Calculated properties

* MgAg₈Al₂ in C2/m: r2SCAN principal component of the electric field gradient at the magnesium site 0.22 ×10²¹ V/m², ηQ(Mg) 0.14, Mg quadrupolar coupling magnitude 1.06 MHz, frequency of the uppermost Mg NQR line 0.315 MHz, principal component of the electric field gradient at the aluminum site -0.59 ×10²¹ V/m², ηQ(Al) 0.22
* Ag₄GaSn in Imma: r2SCAN principal component of the electric field gradient at the gallium site 9.03 ×10²¹ V/m², ηQ(Ga) 0.81, Ga quadrupolar coupling magnitude 37.3 MHz, frequency of the uppermost Ga NQR line 20.6 MHz, principal component of the electric field gradient at the tin site 9.77 ×10²¹ V/m², ηQ(Sn) 0.86
* Li₆WO₆ in R3̄: r2SCAN principal component of the electric field gradient at the lithium site -0.122 ×10²¹ V/m², ηQ(Li) 0.90, Li quadrupolar coupling magnitude 0.118 MHz, frequency of the uppermost Li NQR line 0.066 MHz, principal component of the electric field gradient at the tungsten site 2.67 ×10²¹ V/m², ηQ(W) 0.00
* Mg2NiRuSb2 in Ibam: r2SCAN principal component of the electric field gradient at the magnesium site -0.75 ×10²¹ V/m², ηQ(Mg) 0.01, Mg quadrupolar coupling magnitude 3.60 MHz, frequency of the uppermost Mg NQR line 1.08 MHz, principal component of the electric field gradient at the nickel site -1.38 ×10²¹ V/m², ηQ(Ni) 0.88
* CsRb₂Bi₂Cl₉ in P3̄m1: r2SCAN+rVV10 principal component of the electric field gradient at the cesium site -0.33 ×10²¹ V/m², ηQ(Cs) 0.00, Cs quadrupolar coupling magnitude 0.027 MHz, frequency of the uppermost Cs NQR line 0.006 MHz, principal component of the electric field gradient at the rubidium site 0.48 ×10²¹ V/m², ηQ(Rb) 0.00
* barium zirconium borate in R3̄c: r2SCAN principal component of the electric field gradient at the barium site 1.28 ×10²¹ V/m², ηQ(Ba) 0.00, Ba quadrupolar coupling magnitude 7.31 MHz, frequency of the uppermost Ba NQR line 3.66 MHz, principal component of the electric field gradient at the zirconium site -0.71 ×10²¹ V/m², ηQ(Zr) 0.00
* BaPdCuSi₂ in I4̄m2: r2SCAN principal component of the electric field gradient at the barium site -0.77 ×10²¹ V/m², ηQ(Ba) 0.00, Ba quadrupolar coupling magnitude 4.37 MHz, frequency of the uppermost Ba NQR line 2.18 MHz, principal component of the electric field gradient at the palladium site 4.95 ×10²¹ V/m², ηQ(Pd) 0.00
* Zr₆MoTe₂ in P6̄2m: r2SCAN principal component of the electric field gradient at the molybdenum site 5.05 ×10²¹ V/m², ηQ(Mo) 0.00, Mo quadrupolar coupling magnitude 2.69 MHz, frequency of the uppermost Mo NQR line 0.806 MHz, principal component of the electric field gradient at the tellurium site -7.57 ×10²¹ V/m², ηQ(Te) 0.00